Computed values

HSE06 predicts that a Zn_In-Si_In pair in bixbyite diindium trioxide (Ia-3, #206) (charge +1, spin 1/2, on the In site with 6 O at a mean 2.19 Å and the In site with 6 O at a mean 2.19 Å, about C1 symmetry, nucleus: In with 5 O at 2.09 to 2.19 Å, 4.31 Å from the atom with the most spin) (remark: a lower, rearranged state exists; the isotropic part lacks core polarization) has a Fermi contact hyperfine parameter a of ¹¹⁵In of -17.5 MHz and a ¹¹⁵In dipolar hyperfine coupling T (A∥ = A_iso + 2T) of 0.31 MHz.